We ran r²SCAN on tetragonal GaNi2Hf2 (space group P4/mbm) and found that its states at the Fermi level is 0.56 per eV per atom.
We ran r2SCAN+rVV10 on monoclinic Ho2Sb5 (space group P2_1/m) and found that its states at the Fermi level is 0.24 per eV per atom.
When orthorhombic TaFeSe3 (space group Cmc2_1) is calculated with r2SCAN+rVV10, the states at the Fermi level is 0.15 per eV per atom.
When perovskite RuPbO3 (space group Pnma) is calculated with r²SCAN, the states at the Fermi level is 0.27 per eV per atom.
We ran r²SCAN on RhIrZn4Si2 (space group P-6m2) and found that its states at the Fermi level is 0.16 per eV per atom.
We ran r²SCAN on hexagonal GaTa4GeC2 (space group P-6m2) and found that its states at the Fermi level is 0.34 per eV per atom.
When double perovskite OsBa2LiO6 is calculated with r²SCAN, the states at the Fermi level is 0.37 per eV per atom.
When hexagonal CuRu6P4 (space group P-6m2) is calculated with r²SCAN, the states at the Fermi level is 0.37 per eV per atom.
When hexagonal FeZr5Sb3 (space group P6_3/mcm) is calculated with r²SCAN, the states at the Fermi level is 0.56 per eV per atom.
When rhombohedral SnAlAu4Cu2 (space group R-3m) is calculated with r²SCAN, the states at the Fermi level is 0.25 per eV per atom.
When orthorhombic Co2U3Si7 (space group Cmmm) is calculated with r²SCAN, the states at the Fermi level is 0.52 per eV per atom.
We ran r²SCAN on orthorhombic Pd5La2 (space group Cccm) and found that its states at the Fermi level is 0.31 per eV per atom.
We ran r²SCAN on tetragonal PdMgSc2 (space group P4/mmm) and found that its states at the Fermi level is 0.73 per eV per atom.
We ran r²SCAN on tetragonal Sn3Pt4SrBa2 (space group P-4m2) and found that its states at the Fermi level is 0.52 per eV per atom.
When HfMnPt6 (space group P4/mmm) is calculated with r²SCAN, the states at the Fermi level is 0.68 per eV per atom.
We ran r²SCAN on orthorhombic RuLuB2 (space group Pnma) and found that its states at the Fermi level is 0.58 per eV per atom.